Computed values

Li3MnAl3O7 (P21)
functional: r²SCAN+U
net magnetic moment: 0.0 μB/atom

rhombohedral Sn$_{5}$Te$_{4}$ (R-3m)
functional: r²SCAN+rVV10
net magnetic moment: 0.0 μB/atom

monoclinic Ba$_{2}$CuTe$_{3}$ (P2$_{1}$/c)
functional: r²SCAN
net magnetic moment: 0.0 μB/atom

triclinic GaReI$_{6}$ (P-1)
functional: r²SCAN+rVV10
net magnetic moment: 0.0 μB/atom

In2TeSe (P-6m2)
functional: r²SCAN+rVV10
net magnetic moment: 0.0 μB/atom

LiFe3Co3P4 (P-6m2)
functional: r²SCAN
net magnetic moment: 0.0 μB/atom

monoclinic Fe$_{11}$O$_{16}$ (P2/m)
functional: r²SCAN+U
net magnetic moment: 0.5 μB/atom

tetragonal Ti$_{2}$GeO$_{5}$ (P4/nmm)
functional: r²SCAN+U
net magnetic moment: 0.0 μB/atom

orthorhombic Na$_{2}$Li$_{2}$AgCl$_{5}$ (Immm)
functional: r²SCAN
net magnetic moment: 0.0 μB/atom

CeReRuB6 (Imm2)
functional: r²SCAN
net magnetic moment: 0.0 μB/atom

cubic LuHfCo$_{4}$ (F-43m)
functional: r²SCAN
net magnetic moment: 0.7 μB/atom

trigonal Li$_{2}$SrCr$_{2}$Se$_{5}$ (P3)
functional: r²SCAN
remark: the magnetic order is undecided
net magnetic moment: 0.6 μB/atom

monoclinic Mg$_{2}$CoSe$_{3}$ (P2/m)
functional: r²SCAN+rVV10
net magnetic moment: 0.0 μB/atom

NiScRhO5 (Cc)
functional: HSE06
net magnetic moment: 0.0 μB/atom

monoclinic K$_{2}$VO(SeO$_{4}$)$_{2}$ (Cc)
functional: r²SCAN+U+rVV10
remark: the magnetic order is undecided
net magnetic moment: 0.0 μB/atom

tetragonal TiNbFe$_{4}$Sn$_{2}$ (P4/mmm)
functional: GGA-PBEsol
net magnetic moment: 0.0 μB/atom

monoclinic GeRuTeO$_{7}$ (P2$_{1}$/c)
functional: r²SCAN+rVV10
net magnetic moment: 0.0 μB/atom

triclinic LuFe$_{2}$CrO$_{6}$ (P1)
functional: r²SCAN+U
net magnetic moment: 0.2 μB/atom

orthorhombic Cu$_{3}$ScO$_{3}$ (P222$_{1}$)
functional: r²SCAN
net magnetic moment: 0.0 μB/atom

GeWO4 (Pnna)
functional: r²SCAN
net magnetic moment: 0.0 μB/atom

Ba3O2(O2) (P21/c)
functional: r²SCAN
net magnetic moment: 0.0 μB/atom

orthorhombic Au$_{2}$IrO$_{3}$ (Pmn2$_{1}$)
functional: r²SCAN
remark: the magnetic order is undecided
net magnetic moment: 0.0 μB/atom

orthorhombic SrRh$_{2}$Se$_{4}$ (Pmmn)
functional: r²SCAN
net magnetic moment: 0.0 μB/atom

Mg2Zn2SiN4 (Cmc21)
functional: r²SCAN
net magnetic moment: 0.0 μB/atom